monoclinic Cd4Zn2S3Te3 in Cm (+1% (001) biaxial strain, out-of-plane dimension fixed) was studied in PET-OMat-S (machine-learned potential), where its energy relative to the unstrained cell equals 1.881 meV/atom and its mean in-plane stress, positive in tension equals 1.021 GPa. tetragonal Sc2AuIn in P4/mmm was studied in r²SCAN, where its energy of formation equals -0.71 eV per atom. Within LDA, orthorhombic BrI in Cmcm ((001) plane strained biaxially by -3%) (remark: doubtful) is found to have a hole mass (harmonic mean over directions) of 1.634 m_e. L12 Fe3Ga was studied in RPA@PBEsol (remark: doubtful: it includes the strain energy of another functional's geometry), where its energy of formation equals -0.20 eV per atom.